Simulation summary

PtAgAu (No. 156) / r2SCAN / quadrupole coupling size (Au) 16.6 MHz / highest NQR line (Au) 8.30 MHz
AlGaN (Al content 6.25%)/InAlN (In content 18.75%) interface grown on GaN(10$\bar{1}$0) / HSE06 with spin–orbit coupling (remark: this method failed a lab check: barrier for holes) / hole barrier from the first layer into the second 0.334 eV
amorphous Sc1O1.09N0.27 on Si / r2SCAN (remark: a learned potential made the glass; this method failed its lab check) / insulator density 3.675 g/cm³ / insulator's optical permittivity 4.837
PdF$_4$(010) deposited on monoclinic ZrO$_2$(110) / r²SCAN+rVV10 / work of separation 1.08 J/m² / interface dipole 4.13 eV
K$_3$Ce$_3$TiS$_8$ (No. 166) / HSE06 / calculated least direct gap 2.11 eV
MgCo$_3$FeO$_8$ (No. 12) / r²SCAN+U / field gradient Vzz (Mg) -1.07 ×10²¹ V/m² / field gradient's asymmetry (Mg) 0.55 / quadrupole coupling size (Mg) 5.15 MHz / highest NQR line (Mg) 1.47 MHz / field gradient Vzz (Fe) 3.05 ×10²¹ V/m² / field gradient's asymmetry (Fe) 0.07
Cr$_3$MnB$_4$ (No. 25) / r²SCAN with spin–orbit coupling / magnetic anisotropy constant 0.11 MJ/m³ / magnetic anisotropy energy 0.024 meV per magnetic atom
V2Fe3Ge (P63/mmc) / r²SCAN with spin–orbit coupling / orbital moments (spins along c, Fe) 0.044 μB / orbital moments (spins along a, Fe) 0.046 μB
CsPoF6 (R-3m) / HSE06 / calculated least direct gap 1.62 eV / calculated band gap with spin-orbit coupling 1.61 eV
ScAuGe (No. 62) / r2SCAN / field gradient Vzz (Au) -8.59 ×10²¹ V/m² / field gradient's asymmetry (Au) 0.53
MoIrGa (No. 107), iridium-193 Mössbauer spectra / r2SCAN / quadrupole splitting (Ir) 0.81 mm/s / field gradient Vzz (Ir) 5.25 ×10²¹ V/m² / field gradient's asymmetry (Ir) 0.00
BaDy2PdO5 (P4/mbm), holes / HSE06 / highest power factor over relaxation time (300 K) 31 ×10¹⁰ W/(m K² s) / highest power factor over relaxation time (600 K) 56 ×10¹⁰ W/(m K² s) / highest power factor over relaxation time (900 K) 64 ×10¹⁰ W/(m K² s)
ScZr$_2$Co$_9$ (No. 166) / r²SCAN with spin–orbit coupling / magnetic anisotropy constant 1.44 MJ/m³ / magnetic anisotropy energy 0.16 meV per magnetic atom / magnetic anisotropy field 4.4 T / magnetic hardness parameter 1.62 / bound on the energy product 137 kJ/m³
Mo$_2$Co$_3$Si (No. 194) / r²SCAN with spin–orbit coupling / magnetic anisotropy constant 0.49 MJ/m³ / magnetic anisotropy energy 0.073 meV per magnetic atom
MgZn$_4$S$_5$ (No. 156), conduction electrons / HSE06 with spin–orbit coupling / Seebeck coefficient at 900 K (doping 1e+18 per cm³) -435 μV/K / Seebeck coefficient at 900 K (doping 1e+19 per cm³) -243 μV/K / Seebeck coefficient at 900 K (doping 1e+20 per cm³) -94 μV/K
Hf$_3$Ti–a-SiO$_2$ interface / r2SCAN (remark: a learned potential made the glass; the effective work function missed its lab check) / unrelaxed work of separation 2.742 J/m²